Simulation summary

SnSi₂ in P6/mmm by GGA-PBE → calculated VBM–CBM gap 0.00 eV